DFT results

Formula & Symmetry & System & Theory & Remark & Result \\
\hline
diamond cubic Si & Fd-3m & Al on Si's site next to B on Si's site, in its lowest form at each charge & DD-r²SCAN & - & lowest eigenvalue of the elastic dipole tensor in charge state 0 (positive for lattice expansion) -14.8 eV; median of the three elastic dipole tensor eigenvalues for the defect with charge 0 (positive when the crystal tends to expand) -2.8 eV; P$_{1}$ in the 0 charge state (elastic dipole principal values ordered P$_{1}$ ≥ P$_{2}$ ≥ P$_{3}$, positive for dilatation of the crystal) -2.8 eV \\
bare Cu(111) surface & - & tetrakis(dimethylamido)hafnium adsorbed on a full inhibitor layer of 1-hexyne (bound by BuCCH → C6H9* + ½ H2; 6.1 per nm²), less one molecule per cell,, in-plane cell area 1.48 nm² & r²SCAN+rVV10 & not checked against measurements; the reference layer relaxed to a lower form & adsorption energy for molecular (undissociated) adsorption, negative if favorable -0.80 eV \\